{"formula": "Ce2SrPN5", "sg": "I4/mcm", "xc": "DFT-r2SCAN", "valence-band hole effective mass within the ab plane [mₑ]": 0.65, "hole effective mass along c [mₑ]": 0.53}
{"formula": "NiLuH4", "sg": "Cmcm", "xc": "DFT-r2SCAN", "absorptive part ε2 of the interband dielectric function averaged from 800 to 2500 nm": 11}
{"formula": "RhNi3Fe", "sg": "Cmcm", "xc": "DFT-r2SCAN", "volume per atom [A^3/atom]": 11.7}
{"formula": "La4Ge2N", "sg": "Cmce", "xc": "DFT-r2SCAN", "ρ × λ (worst axis) [×10⁻¹⁶ Ω m²]": 38.0}
{"formula": "Hf4AuC2Bi", "sg": "P-6m2", "xc": "DFT-r2SCAN", "ε″ (interband, 3 eV)": 9.7, "ε″ (interband, 5 eV)": 11}
{"formula": "ZnIr2B", "sg": "P63/mmc", "xc": "DFT-r2SCAN", "occupation n_5d per Ir atom": 8.0, "band center ε_5d − EF of occupied Ir states [eV]": -3.79, "occupation n_3d per Zn atom": 10, "band center ε_3d − EF of occupied Zn states [eV]": -7.46, "occupation n_2p per B atom": 2.4, "band center ε_2p − EF of occupied B states [eV]": -5.47}
{"formula": "AlFeCu2Sr2O7", "sg": "Ima2", "xc": "r2SCAN+U", "theoretical electronic band gap [eV]": 1.90}
{"formula": "Rh2TaScSb2", "sg": "Pmn21", "xc": "DFT-r2SCAN", "occupation n_3d per Sc atom": 1.8, "normalized first moment of the occupied Sc 3d projected density of states about the VBM [eV]": -2.07, "occupation n_5d per Ta atom": 3.8, "normalized first moment of the occupied Ta 5d projected density of states about the VBM [eV]": -2.75, "occupation n_4d per Rh atom": 8.4, "normalized first moment of the occupied Rh 4d projected density of states about the VBM [eV]": -3.18}
{"formula": "InPtFeO6", "sg": "P42nm", "xc": "r2SCAN+U shifted to the HSE06 gap", "long-wavelength refractive index": 3.97, "clamped-ion dielectric permittivity ε(∞)": 15.7, "refractive index n (λ = 589 nm)": 2.01, "double refraction at long wavelengths": 0.360, "optical birefringence at 589 nm": 0.076, "energy at which direct absorption first reaches 1 per micrometre [eV]": 0.92}
{"formula": "In6PdMg5", "sg": "Immm", "xc": "DFT-r2SCAN", "σ_abs/V for a small spherical nanoparticle in water at λ = 400–700 nm [μm²/μm³]": 7.8, "σ_abs/V for a small spherical nanoparticle in water at λ = 700–1350 nm [μm²/μm³]": 3.2}
{"formula": "Pt2Ru3V3", "sg": "Pmmm", "xc": "DFT-r2SCAN", "V 3d partial density of states at the Fermi level per eV per V atom": 0.74, "Ru 4d partial density of states at the Fermi level per eV per Ru atom": 0.57, "Pt 5d partial density of states at the Fermi level per eV per Pt atom": 0.18}
{"formula": "Ba2BeZrS5", "sg": "Cmc21", "xc": "r2SCAN+rVV10 shifted to the HSE06 gap", "long-wavelength refractive index": 2.41, "clamped-ion dielectric permittivity ε(∞)": 5.82, "refractive index n (λ = 589 nm)": 2.62, "double refraction at long wavelengths": 0.147, "optical birefringence at 589 nm": 0.237, "energy at which direct absorption first reaches 1 per micrometre [eV]": 2.59}